Task: estimate the DFT-r2SCAN result for La₃Pt₄Ga₂ (C2/m).
Answer: plasma energy ħω_p 3.42 eV, rms electron group velocity at EF 3.55 ×10⁵ m/s, ρ·λ 16.4 ×10⁻¹⁶ Ω m², min. plasma freq. 2.70 eV, max. plasma freq. 4.04 eV and electrical resistivity times electron mean free path (ρ·λ) for transport along the best axis 12.8 ×10⁻¹⁶ Ω m²

Task: estimate the DFT-r2SCAN result for LaSnSi (Cmcm).
Answer: plasma energy ħω_p 4.03 eV, rms electron group velocity at EF 6.40 ×10⁵ m/s, ρ·λ 21.2 ×10⁻¹⁶ Ω m², min. plasma freq. 1.69 eV, max. plasma freq. 5.31 eV and electrical resistivity times electron mean free path (ρ·λ) for transport along the best axis 12.7 ×10⁻¹⁶ Ω m²

Task: estimate the DFT-r2SCAN result for NbVAu (Cm).
Answer: plasma energy ħω_p 2.55 eV, rms electron group velocity at EF 2.39 ×10⁵ m/s, ρ·λ 19.8 ×10⁻¹⁶ Ω m², min. plasma freq. 1.86 eV, max. plasma freq. 3.33 eV and electrical resistivity times electron mean free path (ρ·λ) for transport along the best axis 12.1 ×10⁻¹⁶ Ω m²

Q: What does DFT-r2SCAN give for NiRh₆Pd (C2/m)?
A: The plasma energy ħω_p is 5.40 eV, the rms electron group velocity at EF is 3.61 ×10⁵ m/s, the ρ·λ is 6.70 ×10⁻¹⁶ Ω m², the min. plasma freq. is 5.02 eV, the max. plasma freq. is 5.59 eV and the electrical resistivity times electron mean free path (ρ·λ) for transport along the best axis is 6.40 ×10⁻¹⁶ Ω m².

Task: estimate the DFT-r2SCAN result for LaHfIr₂Al (I4̄m2).
Answer: plasma energy ħω_p 3.70 eV, rms electron group velocity at EF 4.12 ×10⁵ m/s, ρ·λ 15.9 ×10⁻¹⁶ Ω m², min. plasma freq. 3.02 eV, max. plasma freq. 3.99 eV and electrical resistivity times electron mean free path (ρ·λ) for transport along the best axis 13.4 ×10⁻¹⁶ Ω m²

Q: What does r2SCAN+rVV10 give for In4SnTe3 (I4/mcm)?
A: The plasma energy ħω_p is 1.45 eV, the rms electron group velocity at EF is 6.06 ×10⁵ m/s, the ρ·λ is 148 ×10⁻¹⁶ Ω m², the min. plasma freq. is 1.31 eV, the max. plasma freq. is 1.52 eV and the electrical resistivity times electron mean free path (ρ·λ) for transport along the best axis is 136 ×10⁻¹⁶ Ω m².

Q: What does DFT-r2SCAN give for Fe₂Ni₃Rh₃ (Pmmm)?
A: The plasma energy ħω_p is 5.14 eV, the rms electron group velocity at EF is 4.40 ×10⁵ m/s, the ρ·λ is 9.54 ×10⁻¹⁶ Ω m², the min. plasma freq. is 4.77 eV, the max. plasma freq. is 5.45 eV and the electrical resistivity times electron mean free path (ρ·λ) for transport along the best axis is 8.30 ×10⁻¹⁶ Ω m².

Q: What does DFT-r2SCAN give for Co2TiSn (P63/mmc)?
A: The plasma energy ħω_p is 1.84 eV, the rms electron group velocity at EF is 3.02 ×10⁵ m/s, the ρ·λ is 46.0 ×10⁻¹⁶ Ω m², the min. plasma freq. is 1.71 eV, the max. plasma freq. is 2.08 eV and the electrical resistivity times electron mean free path (ρ·λ) for transport along the best axis is 37.4 ×10⁻¹⁶ Ω m².

Q: What does DFT-r2SCAN give for Zr₃NiPd₃As₄ (Pm)?
A: The plasma energy ħω_p is 1.11 eV, the rms electron group velocity at EF is 2.88 ×10⁵ m/s, the ρ·λ is 120 ×10⁻¹⁶ Ω m², the min. plasma freq. is 0.97 eV, the max. plasma freq. is 1.20 eV and the electrical resistivity times electron mean free path (ρ·λ) for transport along the best axis is 103 ×10⁻¹⁶ Ω m².

Q: What does DFT-r2SCAN give for Mg₈Pt₂In (C2/m)?
A: The plasma energy ħω_p is 5.18 eV, the rms electron group velocity at EF is 8.02 ×10⁵ m/s, the ρ·λ is 15.8 ×10⁻¹⁶ Ω m², the min. plasma freq. is 4.29 eV, the max. plasma freq. is 5.70 eV and the electrical resistivity times electron mean free path (ρ·λ) for transport along the best axis is 13.1 ×10⁻¹⁶ Ω m².

Q: What does DFT-r2SCAN give for Mg₂Ag₅In₃ (C2/m)?
A: The plasma energy ħω_p is 6.17 eV, the rms electron group velocity at EF is 10.4 ×10⁵ m/s, the ρ·λ is 14.1 ×10⁻¹⁶ Ω m², the min. plasma freq. is 5.31 eV, the max. plasma freq. is 6.86 eV and the electrical resistivity times electron mean free path (ρ·λ) for transport along the best axis is 12.1 ×10⁻¹⁶ Ω m².

Q: What does DFT-r2SCAN give for TiNi2Cu (Pmmn)?
A: The plasma energy ħω_p is 4.20 eV, the rms electron group velocity at EF is 3.97 ×10⁵ m/s, the ρ·λ is 11.8 ×10⁻¹⁶ Ω m², the min. plasma freq. is 3.08 eV, the max. plasma freq. is 4.81 eV and the electrical resistivity times electron mean free path (ρ·λ) for transport along the best axis is 9.27 ×10⁻¹⁶ Ω m².

Task: estimate the r2SCAN+rVV10 result for CsLiPaTe₄ (P2₁/m).
Answer: plasma energy ħω_p 1.97 eV, rms electron group velocity at EF 5.57 ×10⁵ m/s, ρ·λ 73.3 ×10⁻¹⁶ Ω m², min. plasma freq. 0.03 eV, max. plasma freq. 3.41 eV and electrical resistivity times electron mean free path (ρ·λ) for transport along the best axis 24.5 ×10⁻¹⁶ Ω m²

Q: What does DFT-r2SCAN give for Ba2PtCu3Sb4 (P-4m2)?
A: The plasma energy ħω_p is 4.12 eV, the rms electron group velocity at EF is 6.22 ×10⁵ m/s, the ρ·λ is 19.5 ×10⁻¹⁶ Ω m², the min. plasma freq. is 2.45 eV, the max. plasma freq. is 4.75 eV and the electrical resistivity times electron mean free path (ρ·λ) for transport along the best axis is 15.1 ×10⁻¹⁶ Ω m².

Q: What does DFT-r2SCAN give for Sc₃Zn₂In₄ (C2/m)?
A: The plasma energy ħω_p is 4.01 eV, the rms electron group velocity at EF is 5.19 ×10⁵ m/s, the ρ·λ is 16.8 ×10⁻¹⁶ Ω m², the min. plasma freq. is 3.71 eV, the max. plasma freq. is 4.42 eV and the electrical resistivity times electron mean free path (ρ·λ) for transport along the best axis is 14.5 ×10⁻¹⁶ Ω m².

Q: What does DFT-r2SCAN give for YSc₂MgN (P4/mmm)?
A: The plasma energy ħω_p is 2.00 eV, the rms electron group velocity at EF is 1.96 ×10⁵ m/s, the ρ·λ is 27.2 ×10⁻¹⁶ Ω m², the min. plasma freq. is 1.86 eV, the max. plasma freq. is 2.07 eV and the electrical resistivity times electron mean free path (ρ·λ) for transport along the best axis is 25.4 ×10⁻¹⁶ Ω m².